Computed values

| Compound | Symmetry | Case | Functional | Remark | Result |
|---|---|---|---|---|---|
| TaSiC2 | P63mc | (11-20) surface, 4.8 Å film | RPBE | - | mean density of states in a window of roughly ±0.2 eV centred on EF 0.269 states/eV per atom |
| Sn4Pt | Ccce, no. 68 | (001) surface, d_slab = 9.8 Å | LDA | - | mean density of states in a window of roughly ±0.2 eV centred on EF 0.545 states/eV per atom |
| Co2LaGeSi | I4mm, no. 107 | (100) surface, d_slab = 4.0 Å | GGA-PBE | - | mean density of states in a window of roughly ±0.2 eV centred on EF 0.911 states/eV per atom |
| Cu2HfSc | P4/mmm, no. 123 | - | GGA-PBE | - | mean density of states in a window of roughly ±0.2 eV centred on EF 1.105 states/eV per atom |
| S-Al2CuMg | - | (001) surface, d_slab = 7.0 Å | GGA-PBE | - | mean density of states in a window of roughly ±0.2 eV centred on EF 0.402 states/eV per atom |
| NbPS | Immm, no. 71 | (001) surface, d_slab = 18.0 Å | GGA-PBE | - | mean density of states in a window of roughly ±0.2 eV centred on EF 0.431 states/eV per atom |
| tetragonal BaFe2As2 | I4/mmm | - | GGA-PBE | doubtful | mean density of states in a window of roughly ±0.2 eV centred on EF 0.653 states/eV per atom |
| Fe2CaP2 | - | film with its surfaces parallel to the (101) planes, ~7 Å thick, outermost P replaced by Sb | r²SCAN | - | mean density of states in a window of roughly ±0.2 eV centred on EF 0.609 states/eV per atom; spin polarisation in the vicinity of the Fermi level 17.62 %; maximum spin magnetic moment on a single atom 2.667 Bohr magnetons |
| SnTiSe4 | P2/m, no. 10 | - | PBE+D3(BJ) | - | mean density of states in a window of roughly ±0.2 eV centred on EF 0.295 states/eV per atom |
| Zn2CuMn | P4/mmm, no. 123 | - | GGA-PBEsol | - | mean density of states in a window of roughly ±0.2 eV centred on EF 0.499 states/eV per atom; average electron speed at the Fermi level 5.231 10⁵ m/s; spin polarisation in the vicinity of the Fermi level -33.86 %; maximum spin magnetic moment on a single atom 2.834 Bohr magnetons |
| MoPt2-type Ni2V | - | (001) surface, d_slab = 15.0 Å | GGA-PBEsol | - | mean density of states in a window of roughly ±0.2 eV centred on EF 1.091 states/eV per atom |
| ScNbS2Se2 | C2/m | sheet, 2 layers | vdW-DF-C09 | - | mean density of states in a window of roughly ±0.2 eV centred on EF 0.176 states/eV per atom |
| Co | - | film with its surfaces parallel to the (0001) planes, ~8 Å thick, outermost Co replaced by Ni | GGA-PBE | - | mean density of states in a window of roughly ±0.2 eV centred on EF 1.047 states/eV per atom; spin polarisation in the vicinity of the Fermi level -69.09 %; maximum spin magnetic moment on a single atom 1.696 Bohr magnetons |
| MnPtSb | F-43m | (110) surface, 6.6 Å film | LDA | doubtful | mean density of states in a window of roughly ±0.2 eV centred on EF 0.332 states/eV per atom; spin polarisation in the vicinity of the Fermi level 36.99 % |
| Al12Ta | Im-3, no. 204 | (001) surface, d_slab = 3.8 Å | GGA-PBE | - | mean density of states in a window of roughly ±0.2 eV centred on EF 0.727 states/eV per atom |
| NbCrS2Se2 | P2/m, no. 10 | isolated sheet, 2 monolayers | vdW-DF | - | mean density of states in a window of roughly ±0.2 eV centred on EF 0.378 states/eV per atom; spin polarisation in the vicinity of the Fermi level 17.65 %; maximum spin magnetic moment on a single atom 2.478 Bohr magnetons |
| AlB2 | P6/mmm, no. 191 | (10-11) surface, d_slab = 12.2 Å | r²SCAN | - | mean density of states in a window of roughly ±0.2 eV centred on EF 0.095 states/eV per atom |
| Ga2RhRu | Fm-3m, no. 225 | (110) surface, d_slab = 10.6 Å | GGA-PBEsol | - | mean density of states in a window of roughly ±0.2 eV centred on EF 0.476 states/eV per atom |
| NiGe | - | (010) film, about 10 Å thick, with Pt for the outermost Ni | r²SCAN | - | mean density of states in a window of roughly ±0.2 eV centred on EF 0.333 states/eV per atom |
| Al2CuAg2 | Immm, no. 71 | - | AM05 | - | mean density of states in a window of roughly ±0.2 eV centred on EF 0.286 states/eV per atom |
| BiIn | P4/nmm, no. 129 | (100) surface, d_slab = 7.3 Å | WC | doubtful | mean density of states in a window of roughly ±0.2 eV centred on EF 0.508 states/eV per atom |
| AlCd | R-3m, no. 166 | (10-10) surface, d_slab = 6.0 Å | GGA-PBEsol | doubtful | mean density of states in a window of roughly ±0.2 eV centred on EF 0.498 states/eV per atom |
| MoTiP2 | Imm2, no. 44 | - | GGA-PBE | doubtful | mean density of states in a window of roughly ±0.2 eV centred on EF 0.210 states/eV per atom |
| HfSnSe4 | P2/m | sheet, 1 layer | LDA | - | mean density of states in a window of roughly ±0.2 eV centred on EF 0.230 states/eV per atom |